Calculated properties

[r2SCAN+rVV10] C4H14Cl2N2S2Te [P-1]: nearest neighbours (H–N) = 1.03 Å, nearest neighbours (C–H) = 1.09 Å, nearest neighbours (C–S) = 1.83 Å, nearest neighbours (H–Cl) = 2.07 Å, nearest neighbours (Te–S) = 2.40 Å
[r2SCAN+rVV10] PtC10N2H10Cl2 [P-1]: nearest neighbours (H–C) = 1.08 Å, nearest neighbours (N–C) = 1.34 Å, nearest neighbours (N–Pt) = 2.01 Å, nearest neighbours (Pt–Cl) = 2.31 Å
[r²SCAN] Fe2PtGa [P4/mmm]: nearest neighbours (Fe–Fe) = 2.61 Å, nearest neighbours (Pt–Ga) = 2.61 Å
[r²SCAN] NaPuMoO4(SO4) [I-4]: nearest neighbours (S–O) = 1.49 Å, nearest neighbours (Mo–O) = 1.77 Å, nearest neighbours (Pu–O) = 2.38 Å, nearest neighbours (Na–O) = 2.48 Å
[r²SCAN] La5Sc4Pt4 [I4/m]: nearest neighbours (Sc–Pt) = 2.68 Å, nearest neighbours (La–Pt) = 3.18 Å
[r2SCAN+rVV10] RbFePuSe3 [P21/m]: nearest neighbours (Fe–Se) = 2.42 Å, nearest neighbours (Pu–Se) = 2.88 Å, nearest neighbours (Rb–Se) = 3.42 Å
[r²SCAN] BaSrTcO4 [I4mm]: nearest neighbours (Tc–O) = 1.99 Å, nearest neighbours (Ba–O) = 2.56 Å, nearest neighbours (Sr–O) = 2.58 Å
[r²SCAN] Ba3CeNp2O9 [P-3m1]: nearest neighbours (Np–O) = 2.21 Å, nearest neighbours (Ce–O) = 2.23 Å, nearest neighbours (Ba–O) = 3.12 Å
[r²SCAN] SrGaSnH [P3m1]: nearest neighbours (Ga–H) = 1.72 Å, nearest neighbours (Sr–H) = 2.59 Å, nearest neighbours (Ga–Sn) = 2.67 Å
[r²SCAN] Ti2CoCu [P4/mmm]: nearest neighbours (Ti–Co) = 2.60 Å, nearest neighbours (Ti–Cu) = 2.65 Å
[r2SCAN+rVV10] Sc3BiSb2 [C2/c]: nearest neighbours (Sc–Sb) = 2.92 Å, nearest neighbours (Sc–Bi) = 2.97 Å
[r2SCAN+rVV10] CsRb2TcBr8 [P2/m]: nearest neighbours (Tc–Br) = 2.52 Å, nearest neighbours (Br–Br) = 2.95 Å, nearest neighbours (Rb–Br) = 3.31 Å, nearest neighbours (Cs–Br) = 3.85 Å
[r²SCAN] ScZrAu [Cmcm]: nearest neighbours (Zr–Au) = 2.87 Å, nearest neighbours (Sc–Au) = 2.94 Å
[r²SCAN] AgHf2TeO8 [Cmmm]: nearest neighbours (Te–O) = 1.91 Å, nearest neighbours (Hf–O) = 2.05 Å, nearest neighbours (Ag–O) = 2.09 Å
[r²SCAN] SrPd2Al2 [I4/mmm]: nearest neighbours (Pd–Al) = 2.53 Å, nearest neighbours (Sr–Pd) = 3.31 Å
[r²SCAN] La2ScMg [Imm2]: nearest neighbours (Sc–Mg) = 3.07 Å, nearest neighbours (La–Mg) = 3.43 Å
[r²SCAN] Ca3Pd6Al2 [Im-3m]: nearest neighbours (Pd–Al) = 2.56 Å, nearest neighbours (Ca–Pd) = 3.04 Å
[r2SCAN+U] Zn2VWO6 [P21/c]: nearest neighbours (W–O) = 1.90 Å, nearest neighbours (V–O) = 1.95 Å, nearest neighbours (Zn–O) = 1.99 Å
[r²SCAN] Na3U2TiS6 [C2/m]: nearest neighbours (Ti–S) = 2.61 Å, nearest neighbours (U–S) = 2.75 Å, nearest neighbours (Na–S) = 2.85 Å
[r²SCAN] CaTi2SnO6 [Amm2]: nearest neighbours (Ti–O) = 1.74 Å, nearest neighbours (Sn–O) = 2.22 Å, nearest neighbours (Ca–O) = 2.41 Å
[r2SCAN+rVV10] Cd2PdBr8 [C2/m]: nearest neighbours (Pd–Br) = 2.49 Å, nearest neighbours (Cd–Br) = 2.56 Å
[r²SCAN] Ce5Tl3 [I4/mcm]: nearest neighbours (Ce–Ce) = 3.08 Å, nearest neighbours (Tl–Tl) = 3.08 Å, nearest neighbours (Ce–Tl) = 3.27 Å
[r²SCAN] SrRh2Sb2 [P4/nmm]: nearest neighbours (Rh–Sb) = 2.63 Å, nearest neighbours (Sr–Sb) = 3.48 Å
[r²SCAN] TbMn2Ge2 [I4/mmm]: nearest neighbours (Mn–Ge) = 2.51 Å, nearest neighbours (Tb–Ge) = 3.15 Å